Computed values

* low-density a-InGaZnO4 (ρ = 5.24 g/cm³), O atom (bonded to 2 In and 1 Ga; 3.55 Å from the defect) at interstitial H (charge -1; as a hydroxyl; nearest metals Zn at 2.6 Å, In at 2.7 Å, In at 2.7 Å, Ga at 3.0 Å and Ga at 3.3 Å): HSE06 on r2SCAN geometries (remark: such values missed their lab check; a learned potential made the glass; metals trap two of the electrons, and in HSE06 such forms are almost never as stable as charge +1; includes a lasting rearrangement of the glass) oxygen-17 quadrupolar coupling C_Q 5.18 MHz